Calculated properties

| crystal | space group | case | theory | remark | result |
|---|---|---|---|---|---|
| tetragonal YAg2In4 intermetallic | P4/mmm | lattice fixed to that of ScAg2In4 | DFT (PBEsol) | - | DOS near EF (about ±0.2 eV) 0.367 states/eV per atom |
| monoclinic ZnPbAsSb | Cc | lattice fixed to that of ZnSnAsSb | DFT (PBEsol) | - | DOS near EF (about ±0.2 eV) 0.093 states/eV per atom |
| MnCu8 | I4/mmm | - | r2SCAN+rVV10 | not the ground state | DOS near EF (about ±0.2 eV) 0.344 states/eV per atom; spin polarization near the Fermi level -19.10 %; maximum local spin moment 4.009 Bohr magnetons |
| TaNi | P4/nmm | +0.75% biaxial strain in the (001) plane | mBEEF | - | DOS near EF (about ±0.2 eV) 0.537 states/eV per atom; average Fermi velocity 4.559 10⁵ m/s; strain energy 1.238 meV per atom; average in-plane normal stress (+ tensile, − compressive) 1.756 GPa |